DFT results

Crystal  Symmetry  Case  Method  Result  experiment
PbI2  -  sheet  HSE06@PBE  electron affinity (EA) 3.54 eV  -
MnZn  Pm-3m, #221  -  HSE06 hybrid DFT  largest on-site spin moment 3.973 μB  Mn0.50Zn0.50 (alloy, β1, CsCl type, Pm-3m): ordered moment 3.4 μB (for Mn, canted, total Mn moment, neutron diffraction)